DFT results

(101)-oriented alpha-cristobalite SiO2 with 4.9 Q3 Si-OH surface sites per nm², band of the bend of OH bonded to Hf and Si (one mode per cell) at the reacting site before the step O-HfI3* + H2S → O-HfI2(SH)* + HI (earlier: HfI4 binds at O-H and loses I as HI), 1.6 nm² cell / rev-vdW-DF2 (remark: such values missed their lab check in r2SCAN+rVV10) / harmonic vibrational frequency 1130 cm-1